Simulation summary

| Formula | Symmetry | Case | Method | Remark | Formation energy [eV] |
|---|---|---|---|---|---|
| Mg2HfIn | P4/mmm | neutral In interstitial, 32-atom cell, from the pure elements | r²SCAN+D3(BJ) | doubtful: it includes the strain energy of another functional's geometry | 1.9 |
| orthorhombic AlPdY | - | neutral N interstitial, 24-atom cell, chemical potentials of the pure elements | PBEsol | - | -1.1 |